First-principles data

Q: What does r2SCAN+rVV10 give for a ZnS (100) [F-43m]/Rh2O3 (100) [Pbcn] junction?
A: The work per unit area to separate the interface into two free surfaces is 1.99 J m-2, the minimum distance across the interface d_min is 2.01 angstrom and the interfacial dipole energy is -0.233 eV.

Task: estimate the G0W0 with spin-orbit coupling result for BaPbF4 (space group P4/mmm).
Answer: calculated energy gap 6.5 eV

Task: estimate the r2SCAN result for tetragonal CuZrGe2 (space group P4/nmm).
Answer: r2SCAN work of adhesion to Zn(0001) 1.45 J m-2 and r2SCAN wetting ratio with Zn(0001) 1.868

Task: estimate the r2SCAN+rVV10 with HSE06 band edges result for a Nb6C5 (110) [C2/m]/BaO2 (110) [I4/mmm] stack (remark: this method failed a lab check: a barrier's change between two metals on one substrate).
Answer: n-SBH 1.51 eV and p-SBH 2.34 eV